| Formula | Symmetry | Case | Theory | Remark | Result |
|---|---|---|---|---|---|
| rhombohedral C₂TaV | R-3m | (10-10) surface, 4.4 Å thick film | r²SCAN | - | work function φ 4.53 eV |
| hexagonal AlGaSr | P-6m2 | (11-20) surface, 8.7 Å thick film | LDA | - | work function φ 3.29 eV |
| Ti4Fe3Co | Im-3m | - | GGA-PBE | - | mean density of states in a window of roughly ±0.4 eV centred on E_F 0.593 states/eV per atom; electron spin polarization in an energy window around E_F 28.84 %; largest on-site spin moment 0.761 Bohr magnetons; energy of mixing ΔE_mix (reference states: TiFe and TiCo, both in space group Pm-3m) 3.732 meV per atom |
| trigonal In₄S₂SeTe | P3m1 | -1.5% biaxial strain in the (0001) plane, indexed on the ordered cell | PBE+D3(BJ) | - | theoretical electronic gap between occupied and empty levels 0.146 eV |
| trigonal CSi₃Sn₂ | P3m1 | bismuth-for-silicon substitution (next to 1 Si and 3 Sn), 1 of 12 replaced | r²SCAN | - | mean density of states in a window of roughly ±0.4 eV centred on E_F 0.190 states/eV per atom |
| tetragonal Al₂InSb₃ | I-4m2 | (100) surface, 4.4 Å thick film | GGA-PBEsol | - | surface energy σ 0.48 J m-2 |
| CoNi3Si2 | P21/m | (010) surface, 7.3 Å film | GGA-PBE | - | mean density of states in a window of roughly ±0.2 eV centred on E_F 0.708 states/eV per atom |
| GaIn3O6 | R3 | neutral F interstitial, 40-atom cell | rev-vdW-DF2 | - | M_tot per cell 1 Bohr magnetons; largest on-site spin moment 0.128 Bohr magnetons |
| rhombohedral Al₂Ga₂InP₅ | R3m | - | GGA-PBEsol | without LO-TO splitting | top zone-centre optical mode 460 1/cm |
| monoclinic GeO₈Si₃ | C2/m | - | MACE-MPA-0+D3(BJ) (machine-learned potential) | - | formation energy from the elements -2.64 eV per atom |
| trigonal MnV₂ | P-3m1 | (0001) surface, 10.4 Å thick film | LDA | doubtful: it includes the strain energy of another functional's geometry | surface energy σ 3.27 J m-2 |
| hexagonal AlCNbTi | P-6m2 | (11-20) surface, 7.6 Å thick film | PET-OMAD-S (machine-learned potential) | - | surface energy σ 2.65 J m-2 |
| cubic Al₄As₃P | P-43m | - | r²SCAN | - | a-axis length 5.625 Å |
| Ruddlesden-Popper Ba2ZrO4 | I4/mmm | neutral Zr vacancy, 35-atom cell | GGA-PBE | - | mean radial shift ⟨Δr⟩ of the defect's first neighbours (negative if inward) 0.174 Å; largest atomic shift in the host crystal 0.324 Å |
| AlB2 | P6/mmm | (11-20) surface, 10.5 Å film | GGA-PBE | - | surface energy σ 2.09 J m-2 |
| orthorhombic Br₂Pb | Cmce | sheet, 3 ML | LDA | - | cleavage energy E_cl 0.15 J m-2 |
| trigonal CGe₃ | P3m1 | (11-20) surface, 7.3 Å thick film | LDA | - | E_vac − E_VBM 4.35 eV |
| BN | F-43m | (110) surface, 9.0 Å film | GGA-PBE | - | E_vac − E_VBM 6.66 eV |
| Al₂O₃ | - | (100) film, around 12 Å in thickness | HSE06@PBE | - | theoretical direct gap E_g,dir 6.191 eV |
| LaCu2 | P6/mmm | (11-20) surface, 8.6 Å film | GGA-PBE | - | surface energy σ 1.31 J m-2 |
| tetragonal HfO₈Si₂Zr | I-4m2 | neutral oxygen-site vacancy (site 1 of 2), 36-atom supercell | GGA-PBE | - | theoretical largest gap near E_F 2.869 eV; theoretical electronic gap between occupied and empty levels 2.869 eV |
| trigonal EuN₂Sn | P3m1 | - | GGA-PBE | doubtful | mean density of states in a window of roughly ±0.2 eV centred on E_F 1.083 states/eV per atom; electron spin polarization in an energy window around E_F 88.96 % |
| BaSrTi2Te6 | P-6m2 | - | MACE-MPA-0 (machine-learned potential) | - | maximum zone-centre phonon frequency ω_max of the modelled cell 248.1 1/cm |
| Ga2Al2GeO8 | C2/m | (001) surface, 15.2 Å film | r2SCAN+D3(BJ) | - | E_vac − E_VBM 6.99 eV |